Computed values

r2SCAN run on hexagonal NbSi₂ in P6₂22, no. 180, Rhᵢ migration (remark: not checked against measurements) finished: diffusion barrier along [100] = 1.78 eV, migration energy for three-dimensional diffusion = 2.11 eV, transition-state solution energy of Rh, highest saddle, vs. elemental bulk Rh = 3.65 eV
ωB97M-V/C-PCM//B3LYP-D4 run on oxidation of Si(SiH₃)₂F-H at its Si-H bond by CH3C(O)OOH with added HF in aqueous solution (cluster model of Si), 3 extra explicit H2O, preassociated etchant at 1 mol/L, multistep oxidation (remark: this method missed its lab check) finished: activation free energy at 25 °C (largest rise from the reactants or any earlier minimum) = 107.9 kJ mol⁻¹, decadic logarithm of the Eyring–Polanyi rate per bond in s⁻¹ at 25 °C with the pre-formed etchant complex at 1 mol dm⁻³ = -6.1
BEEF-vdW + harmonic transition-state theory on rescaled rev-vdW-DF2 geometries and vibrations run on inward diffusion of N at the ferromagnetic Ni(111) surface, weakest-bound atom of a 4.2 atoms/nm² N adlayer (2 per supercell), from its preferred adsorption site to its preferred subsurface site in the top 2.15 Å, others still adsorbed (remark: not checked against measurements; the saddle leads to a state with another adatom moved) finished: log₁₀ rate constant (s⁻¹) at 200 °C = 1.9, log₁₀ rate constant (s⁻¹) at 300 °C = 3.9, log₁₀ rate constant (s⁻¹) at 400 °C = 5.3
HSE06 on r²SCAN geometries run on amorphous In-Ga-Zn oxide (In:Ga:Zn = 1:4:1), O atom (bonded to 3 Ga; 2.63 Å from the defect) at an O vacancy holding two H (charge +2; as one H on metal and a hydroxyl; the missing O was bonded to 2 Ga and 1 Zn; nearest metals Ga at 1.9 Å, Ga at 2.2 Å, Zn at 2.6 Å, Ga at 3.0 Å and Ga at 3.6 Å) (remark: such values missed their lab check; a learned potential made the glass) finished: nuclear quadrupole coupling constant C_Q of ¹⁷O = 5.25 MHz
harmonic transition-state theory on rev-vdW-DF2 run on decomposition of SiCl₂I₂* to SiClI₂* and Cl* on the Sc/Si-terminated (010) surface of ScSi indexed with c < a < b (remark: this method missed its lab check on barriers; a lower path, on which other bonds change too, may exist; it probably has a faster way to split; only an estimate, as no saddle converged; a reactant or product has no intact minimum) finished: log10 of the reverse rate constant in s⁻¹ at 300 °C, per site at unit coverages = -22.7
r2SCAN run on ZB InP, cadmium–silicon complex (CdIn–SiIn), charge 0, Cs symmetry, local vibrational mode: the highest of 8 found about its light atoms, mainly a stretch of P-Si (remark: further local modes may be missing) finished: ²⁸Si→³⁰Si isotope shift of the harmonic frequency for the defect's Si atom = -8.6 cm^-1
PBEsol on HSE06 geometries run on C-type Y₂O₃, substitutional nickel on the yttrium site (NiY), charge 0, spin 1/2, on the Y site with 6 O at a mean 2.28 Å, about Ci symmetry, nucleus: Y with 6 O at 2.23 to 2.34 Å, 3.96 Å from the atom with the most spin, mean of 2 alike (remark: hardly checked against measurements for such a metal; the isotropic part lacks core polarization) finished: isotropic hyperfine constant a of yttrium-89 = -0.08 MHz, axial component b of the ⁸⁹Y hyperfine tensor (where A∥ = a + 2b) = 0.04 MHz
LAK on r²SCAN geometries run on low-density non-crystalline InGaZnO₄ (mass density 4.75 g/cm³), Zn atom (bonded to 4 O; 3.97 Å from the defect) at an O vacancy (charge +2; the missing O was bonded to 2 In and 1 Ga; nearest metals Ga at 2.1 Å, In at 2.3 Å, In at 3.2 Å, In at 3.2 Å and Zn at 4.0 Å) (remark: such values missed their lab check; a learned potential made the glass; includes a lasting rearrangement of the glass; the sign means little, as η is near 1) finished: ⁶⁷Zn NQCC (C_Q) = -23.0 MHz
HSE06//r²SCAN+rVV10 run on hydroxylated rutile SnO₂(110) bearing 4.7 terminal and 4.7 bridging OH nm⁻², in which Br has replaced 4.7 OH nm⁻², 1.29 nm² surface cell (remark: sensitive to the slab's thickness) finished: HOMO level of the slab's upper half relative to vacuum = -6.39 eV, LUMO level of the upper half of the slab relative to vacuum = -5.60 eV
r²SCAN+rVV10//rev-vdW-DF2 run on the reaction W(CH3)6* → W(CH2)(CH3)5* + H* on Si-terminated tetragonal WSi2(112) precovered with 14.5 Si per nm², 1.24 nm² cell (remark: the same calculation in rev-vdW-DF2 missed its lab check on clean surfaces' barriers; the search may have missed a lower arrangement of the layer; a lower path, on which other bonds change too, may exist; the barrier may be too low, as DFT didn't follow the whole path; it binds differently on the clean surface; the clean surface's value is doubtful) finished: change in transition-state energy from the clean surface, with both energies relative to the gas = 1.28 eV
r²SCAN ΔSCF on r²SCAN+rVV10 geometries run on bare Co(0001) slab, surface Co atom (bonded to 9 Co, and to O of the adsorbate; 0.1 Å above the adsorbate-free surface's top heavy atom; one of 2 alike) beside the adsorbed product of the step OMe* → O* + CH3* (earlier: OMe is adsorbed alone), coverage = 1.19/nm2 (remark: its calibration, in a metal, may not carry over; the product may have lower forms; about the mean of a spin-split line) finished: Co 2p3/2 binding energy (referenced to the Fermi level, calibrated to one measured line) = 778.50 eV
r²SCAN molecular dynamics run on Br/Si(100) at a coverage of 3.4 nm⁻² (substrate initially bare with p(2×2) buckled dimers), recoil ejection of Br from the surface, topmost Br, bonded to 1 surface Si atom, initial velocity along the outward normal, 1.18 nm² supercell, T = 0 K (remark: this method missed its lab check on differences between elements' cohesive energies; from the kinematics of one elastic head-on hit from behind, so not a sputtering threshold) finished: kinematic minimum of the He ion energy for producing the threshold recoil = 26.1 eV, kinematic minimum of the Ne ion energy for producing the threshold recoil = 7.36 eV, kinematic minimum of the Ar ion energy for producing the threshold recoil = 5.34 eV, kinematic minimum of the Kr ion energy for producing the threshold recoil = 4.74 eV, kinematic minimum of the Xe ion energy for producing the threshold recoil = 5.04 eV, critical electron-beam energy for recoil ejection = 151 keV
HSE06 on r²SCAN geometries run on indium zinc oxide (amorphous, 1 In per 1 Zn), In atom (bonded to 6 O; 3.55 Å from the defect) at interstitial H (charge -1; as a hydroxyl; nearest metals Zn at 2.5 Å, Zn at 2.6 Å, Zn at 2.7 Å, In at 2.9 Å and Zn at 3.2 Å) (remark: such values missed their lab check, which had only other elements; a learned potential made the glass; it may ionize in a larger cell; metals trap two of the electrons, and in HSE06 such forms are almost never as stable as charge +1) finished: quadrupole coupling constant C_Q of ¹¹⁵In = -145 MHz
collision-limit rate theory on PBE0-D3(BJ)//ωB97X-D3(BJ) run on In(CH₃O)Cl₂ + CH₃OH → In(CH₃O)₂Cl + HCl (gas-phase protonolysis) (remark: the same calculation in ωB97M-V missed its lab check on rates; no saddle was found, and the real rate may be far lower) finished: upper bound on log10(k_∞/cm³ molecule⁻¹ s⁻¹) at 100 °C = -22.6, upper bound on log10(k_∞/cm³ molecule⁻¹ s⁻¹) at 200 °C = -20.0, upper bound on log10(k_∞/cm³ molecule⁻¹ s⁻¹) at 300 °C = -18.3, upper bound on log10(k_∞/cm³ molecule⁻¹ s⁻¹) at 400 °C = -17.1
r2SCAN run on cubic AlSc in Pm3̄m, no. 221, vacancy-mediated migration of gold, on the Al sublattice, in a pair with one Al vacancy (remark: this method missed its lab check; the whole cell distorts, so it may depend on the cell's size; an upper bound) finished: diffusion activation energy at constant vacancy concentration = 2.57 eV
r2SCAN run on InAs (F-43m) with F on 3.12% of the As sites (5.6×10²⁰ cm⁻³), periodic array of neutral dopants, at the undoped r2SCAN+rVV10 lattice, lowest competing form, site symmetry 3m (remark: not checked against measurements) finished: relative energy versus the ground-state form with site point symmetry mm2 = 0.35 eV, mean bond distance between the fluorine atom and its first neighbours = 2.563 angstrom, shortest bond length around F = 2.375 angstrom, maximum nearest-neighbor (NN) distance d_max of F = 3.127 angstrom, magnitude of the F off-centring from the lattice site = 1.04 angstrom
r2SCAN run on amorphous mixed oxide of indium, gallium and zinc in the atomic proportions 3:1:1, In atom (bonded to 5 O; 3.98 Å from the defect) at an O vacancy with one H 3.9 Å away (charge -1; as H on metal; the missing O was bonded to 2 In and 1 Zn; the metals nearest to the vacant site are Ga at 1.1 Å, Zn at 1.8 Å, Zn at 2.0 Å, In at 3.3 Å and Zn at 3.4 Å) (remark: such values missed their lab check, which had only other elements; a learned potential made the glass; it may ionize in a larger cell; metals trap two of the electrons, and in HSE06 such forms are almost never as stable as charge +1; the sign means little, as η is near 1) finished: quadrupole coupling constant C_Q of ¹¹⁵In = -218 MHz, quadrupolar asymmetry = 0.92
r²SCAN + T-matrix and Boltzmann transport run on AlSb in F-43m, interstitial Fe, neutral, 2 unpaired electrons, 1e20 defects/cm³ (remark: this method missed its lab check; leaves out scattering by the defect's spin or reorientation) finished: average inverse relaxation time for phonon-defect scattering at 0.5 THz = 0.034 ns⁻¹, average inverse relaxation time for phonon-defect scattering at 1 THz = 0.81 ns⁻¹, average inverse relaxation time for phonon-defect scattering at 1.5 THz = 11 ns⁻¹, average inverse relaxation time for phonon-defect scattering at 2 THz = 31 ns⁻¹, average inverse relaxation time for phonon-defect scattering at 3 THz = 58 ns⁻¹
PBEsol on HSE06 geometries run on monoclinic HfO₂, strontium–tungsten complex (SrHf–WHf), charge +1, spin 1/2, about C1 symmetry, nucleus: Hf with 7 O at 1.97 to 2.56 Å, 2.08 Å from the atom with the most spin (remark: this charge is never the stable one; the isotropic part lacks core polarization) finished: isotropic component of the ¹⁷⁷Hf hyperfine tensor = -17.3 MHz, ¹⁷⁷Hf anisotropic hyperfine parameter b (A∥ = a + 2b) = -0.86 MHz
TASK run on O vacancy with added H near the Al₂O₃/4H-SiC(0001) interface, 0.8 Å deep in amorphous Al₂O₃ measured from interface 1, Al₂O₃ on the (0001) Si face of 4H-SiC (remark: one site in one model; includes a wider rearrangement of the stack; the same calculation in HSE06 missed its lab check) finished: +1/-1 CTL referenced to the 4H-SiC VBM = 2.91 eV
RPBE//rev-vdW-DF2 run on HCHO adsorbed on Ir(111) precovered with 2.9 CH2CHCH2 per nm², 1.03 nm² cell (remark: the same calculation in rev-vdW-DF2 missed its lab check on clean surfaces) finished: adsorption energy, with more negative values meaning stronger binding = 0.09 eV
optB88-vdW//rev-vdW-DF2 run on Co(CO)₄ on Al/Co-terminated CoAl(110) with 4.4 preadsorbed CO per nm², surface cell area 0.91 nm² (remark: the same calculation in rev-vdW-DF2 missed its lab check on clean surfaces; an adsorbed state may be short-lived; it may split as it lands) finished: adsorption energy, with more negative values meaning stronger binding = -3.46 eV, adsorption energy difference from the bare surface (positive if weaker) = 0.31 eV
rev-vdW-DF2 run on bare tetragonal SrTiO3(001), SrO-ended, ordered monolayer of the thiol C10H5F17S (R-SH → RS* + H*, R = 1H,1H,2H,2H-perfluorodecyl, H* on a surface anion), coverage 1.65 molecules nm⁻², 1 per surface cell (remark: not checked against measurements) finished: energy of reaction per attached molecule starting from the unfunctionalised substrate and the gas (negative if downhill) = -2.27 eV, SAM formation energy per area vs the unfunctionalized surface and gas-phase precursor (favorable when negative) = -3.8 eV/nm²
transition-state theory on PBEsol with r²SCAN+rVV10's prefactor run on a single H adatom on Nb(100) (remark: the same calculation in r2SCAN+rVV10 missed its lab check on barriers) finished: k_hop per path along the easiest direction (T = 25 °C) = 1.3e+10 s⁻¹, k_hop per path along the easiest direction (T = 100 °C) = 5.1e+10 s⁻¹, k_hop per path along the easiest direction (T = 250 °C) = 2.6e+11 s⁻¹, k_hop per path along the easiest direction (T = 400 °C) = 6.6e+11 s⁻¹
binary-encounter-Bethe (BEB) theory on G0W0 levels//ωB97X-D3(BJ) run on gaseous Hguan, name: N,N'-diisopropyl-N'',N''-dimethylguanidine (remark: not checked against measurements) finished: electron energy at which the ionization cross section peaks = 74 eV
ωB97M-V/SMD//B3LYP-D4 run on reaction in which OH⁻ cleaves the Ti–N bond of TiF₃-NHTi(OH)₃, a model fragment of an oxidised titanium nitride surface, in an aqueous medium, 3 extra explicit H2O, [etchant] = 1 M, hydrolysis pathway (remark: this method missed its lab check; rough, as its top isn't a saddle; the metal has fewer neighbors than in many solids, so may react far more easily than its film; the metal may hold too few waters; ωB97M-V's barriers on metals are below measured ones; forms with a further bridge, which can be much lower, were left out) finished: activation free energy at 25 °C (largest rise from the reactants or any earlier minimum) = 26.7 kJ mol⁻¹, log10 of the reaction rate per bond in 1/s from the Eyring equation at 25 °C with 1 M etchant = 8.1
r2SCAN run on polar orthorhombic (Pca21) ZrO2 with N on 3.12% of the anion sites and compensating vacancies on 1.56% of the O sites, (001) film at -2% biaxial strain, Zr32O61N2 cell, uniform polarization reversal with the polar and spacer layers swapping roles (remark: not checked against measurements) finished: ferroelectric switching barrier = 54.7 meV per formula unit, energy offset of the reversed-polarization state from the starting state, without dopant migration = 39.3 meV per formula unit, P_sp (half the switching charge along c) = 55.5 μC/cm2
B3LYP-D4/C-PCM with no outer waters run on [Ce(C₄H₄O₅)(H₂O)₆]+ (solvent: water), tricapped trigonal prismatic, doublet, ligand bound by 1 alcohol OH and 2 carboxyl O, protonated at coordinated alcohol O; ligand, in any protonation state: L-malate finished: highest ν_harm = 3838 cm^-1
HSE06 run on orthorhombic Si₂N₂O in Cmc2₁, no. 36, fluorine–nitrogen complex (FO–NO), most stable configuration of each charge state (remark: the supercell may bias an open shell's anisotropy; not checked against measurements) finished: change in formation energy per unit tensile biaxial strain in the (001) plane for charge state +1 with the Fermi level at the valence band maximum = -37 meV/%, slope of defect formation energy vs. tensile strain, uniaxial stress along [100], charge +1, Fermi level at the valence band edge = 20 meV/%
optB88-vdW//rev-vdW-DF2 run on the reaction Ni(tmeda)Cl2* + AlH3* → Ni(tmeda)Cl* + AlH3Cl* on Al-terminated Ni2Al3(10-11), tmeda: tetramethylethylenediamine (remark: this method puts whole depositions too far uphill) finished: reaction energy with each species adsorbed separately = -0.39 eV
r2SCAN run on indium gallium oxide (amorphous, 1 In per 1 Ga), In atom (bonded to 5 O and 1 H; to 6 O without the defect; 2.28 Å from the defect) at an O vacancy holding one H (charge +1; as H on metal; the missing O was bonded to 2 In and 1 Ga; nearest metals Ga at 1.7 Å, In at 2.2 Å, In at 2.3 Å, In at 3.6 Å and In at 3.7 Å) (remark: such values missed their lab check, which had only other elements; a learned potential made the glass) finished: quadrupole coupling constant C_Q of ¹¹⁵In = -276 MHz, quadrupolar asymmetry = 0.72
RPBE on r²SCAN geometries run on TaB2 in P6/mmm, interstitial Cd (remark: not checked against measurements; it pushes an atom of B off its site) finished: solution energy of Cd relative to bulk Cd = 11.09 eV